Zn3Al (C2/m)
functional: DFT-r2SCAN
bare plasma frequency ωpl: 10.56 eV
Fermi velocity vF (rms): 15.4 ×10⁵ m/s
product of electrical resistivity ρ and carrier mean free path λ: 6.99 ×10⁻¹⁶ Ω m²
minimum plasma frequency: 9.87 eV
largest principal value of ωp: 11.08 eV
resistivity scaling figure of merit ρλ for the best axis: 6.54 ×10⁻¹⁶ Ω m²